DFT results

Co2FeTi3 (P4/mmm, #123) by r²SCAN -> bulk modulus 149 GPa
ZnMgTe2 (Cm, #8) by r2SCAN+rVV10 -> bulk modulus 44 GPa